Computed values

When Cd on Ge's site in rutile GeO2 (P42/mnm) (charge -1, spin 1/2, about D2h symmetry, nucleus: Ge with 6 O at 1.85 to 1.91 Å, 3.45 Å from the atom with the most spin, mean of 4 alike) is calculated with HSE, the C_Q(⁷³Ge) is 12.0 MHz, the quadrupole asymmetry parameter is 0.55, the Voronoi spin population of the atom is -0.001 electrons, the local s-channel spin population (PAW-sphere projection) is -0.001 electrons, the site-projected net spin of p character (PAW sphere) is -0.001 electrons and the N_d↑ − N_d↓ in the atom's PAW sphere is 0.001 electrons.